Cu2 Mn3 Ni1 O8 [R-3m], (0001) facet, top layer half a layer of Ni, then Cu, from the bulk band edges / DFT-HSE06 / ionization potential 4.19 eV